Simulation summary

Hf₄CN₃ (space group Cmmm, No. 65), constrained to the Ti₄CN₃ lattice by vdW-DF3-opt2 -> DOS within ~0.2 eV of E_F 0.225 states/eV per atom
Mn2FeC6As6 (space group P-31m) by r2SCAN meta-GGA -> lowest zone-centre optic mode frequency (negative when imaginary) 35.61 1/cm
VTiO₃ (space group R3c, No. 161) by vdW-DF-cx (remark: not the ground state) -> theoretical band gap 0.00 eV
PtB₃ (space group P6̄m2, No. 187) by DFT (PBEsol) -> DOS within ~0.2 eV of E_F 0.298 states/eV per atom, average Fermi velocity 5.919 10⁵ m/s, polarization-averaged intraband plasma energy 6.256 eV, Drude plasma frequency for light polarized in the basal plane 4.841 eV, c-axis Drude plasma frequency 8.398 eV, directionally averaged resistivity–mean free path product 9.037 10⁻¹⁶ Ω m²
Sn₃Se₄Te₂ (space group P3̄m1, No. 164), +1.6% [112̄0] uniaxial strain by r2SCAN+D3(BJ) -> DOS within ~0.2 eV of E_F 0.137 states/eV per atom, strain energy per atom 1.388 meV per atom, applied uniaxial stress (σ > 0 for tension) 1.064 GPa
ordered W₀.₅Mo₀.₅Ru₂Cu (space group Amm2, No. 38) by r2SCAN meta-GGA -> density ρ 12.45 g/cm³, average nearest-neighbor distance 2.623 Å, cell length a 4.332 Å, lattice parameter b 5.538 Å, length of lattice vector c 9.019 Å, mean distance d_avg of the 12 nearest atoms from the Cu site 2.670 Å
Pt₂Nb (space group Fd3̄m, No. 227) by HSE12 -> Voigt-Reuss-Hill Poisson ratio ν_VRH 0.327, longitudinal sound velocity v_l (polycrystalline) 5.029 km s⁻¹, polycrystalline transverse sound velocity 2.547 km s⁻¹, θ_D from the mean sound velocity 335.7 K
CsKNaLuF6 (space group I-4) by HSE06 hybrid DFT -> largest normal-mode wavenumber at the simulation cell's Brillouin-zone center 480.1 1/cm